Computed values

When potassium uranium bromide (K5UBr8) (space group I-4) is calculated with r²SCAN+U, the cell volume per atom is 33 A^3/atom.
When copper aluminum bromide (CuAl2Br8) (space group C2/m) is calculated with r²SCAN+rVV10, the cell volume per atom is 30 A^3/atom.
We ran r²SCAN on V2Ru5Ir intermetallic (space group Cm) and found that its cell volume per atom is 13 A^3/atom.
We ran r²SCAN+rVV10 on SeS (space group C2) and found that its cell volume per atom is 27 A^3/atom.
We ran r²SCAN on La6In5Sn intermetallic (space group Cmmm) and found that its cell volume per atom is 31 A^3/atom.
When Ca3Ni4In2 intermetallic (space group C2/m) is calculated with r²SCAN, the cell volume per atom is 20 A^3/atom.
We ran r²SCAN on Mn2MoAl intermetallic (space group Fm-3m) and found that its cell volume per atom is 14 A^3/atom.
We ran r²SCAN+U on CaNiSnO(PO4)2 (space group Pnma) and found that its cell volume per atom is 13 A^3/atom.
We ran r²SCAN on ScZrCo10 intermetallic (space group Pmmm) and found that its cell volume per atom is 13 A^3/atom.
When yttrium iridium telluride (Y6IrTe2) (space group P-62m) is calculated with r²SCAN+rVV10, the cell volume per atom is 27 A^3/atom.
We ran r²SCAN+rVV10 on mercury plutonium chloride (HgPuCl6) (space group C2/m) and found that its cell volume per atom is 28 A^3/atom.
We ran r²SCAN+rVV10 on francium potassium iodide (FrK5I6) (space group C2/m) and found that its cell volume per atom is 46 A^3/atom.
We ran r²SCAN+rVV10 on rubidium potassium silver oxide (Rb2KAgO2) (space group Pnnm) and found that its cell volume per atom is 23 A^3/atom.
When Nb3Mn8Al intermetallic (space group Cm) is calculated with r²SCAN, the cell volume per atom is 14 A^3/atom.
We ran r²SCAN+rVV10 on UBr3Cl (space group C2/m) and found that its cell volume per atom is 33 A^3/atom.
We ran r²SCAN on MoZn intermetallic (space group I4/mmm) and found that its cell volume per atom is 15 A^3/atom.